DFT results

RPBE//rev-vdW-DF2 run on an adlayer of NH on Rh(100), 1.16 nm² cell finished: average formation energy per adsorbate at a coverage of 0.9 nm⁻², relative to gas-phase NH3 and H2 = 0.10 eV, average formation energy per adsorbate at a coverage of 3.4 nm⁻², relative to gas-phase NH3 and H2 = 0.12 eV, average formation energy per adsorbate at a coverage of 5.2 nm⁻², relative to gas-phase NH3 and H2 = 0.23 eV, average formation energy per adsorbate at a coverage of 6.9 nm⁻², relative to gas-phase NH3 and H2 = 0.28 eV